DFT results

clean (010)-oriented NiSi surface (Pnma convention, b shorter than a and c), I atom (bonded to Si, and to Ni of the surface) of intact adsorbed SiI4, adsorption density 0.89 nm⁻²
functional: r²SCAN ΔSCF on r²SCAN+rVV10 geometries
remark: not checked against measurements; the thin slab distorts; the surface is metastable, as it has a lower form; partly dissociated, with a bond stretched by over 18%; at best metastable, as a reacted form is lower
ΔBE(I 3d5/2) vs. I bonded to Si in SiI₄(g) (adsorbate-free surface work function Φ added): -2.20 eV
I 3d5/2 BE shift, initial-state part (adsorbate-free surface WF added, reference: I bonded to Si in gas-phase SiI₄): 0.33 eV
I 3d5/2 BE shift due to final-state effects, referenced to I bound to Si in SiI₄ vapor (WF of the adsorbate-free surface added to the BE): -2.53 eV

a Si vacancy near the interface of HfO2/SiO2 on Si(110), 4.4 Å into the Si from interface 4, the lower (110) face of Si against SiO2, at a site bonded to 4 Si
functional: HSE06 hybrid DFT
remark: one site in one model
net spin moment of the cell at charge -2: 0.00 μ_B
d(Si–Si), shortest across the vacancy in the -2 charge state: 2.65 Å

the transition state for diffusion of H into the Cu(100) surface, the most weakly bound atom of an adsorbed layer of 10.2 H atoms/nm² (6 per cell), with the others left on the surface, between its most stable site on the surface and that up to 2.15 Å deep
functional: rev-vdW-DF2
remark: the saddle leads to a state with another adatom moved
largest atomic displacement in the host lattice caused by all the cell's hydrogen atoms together: 1.23 Å
H-induced host strain energy (supercell total for all H atoms): 0.79 eV

amorphous In-Ga-O with In:Ga = 1:2, O atom (bonded to 1 In and 2 Ga; 2.98 Å from the defect) at an O vacancy holding two H (charge 0; as two H on metals; the missing O was bonded to 2 In and 1 Ga; nearest metals Ga at 1.9 Å, Ga at 2.7 Å, In at 2.9 Å, Ga at 3.2 Å and In at 3.3 Å)
functional: LAK on r²SCAN geometries
remark: such values missed their lab check; a learned potential made the glass
¹⁷O quadrupole coupling constant (C_Q): 3.89 MHz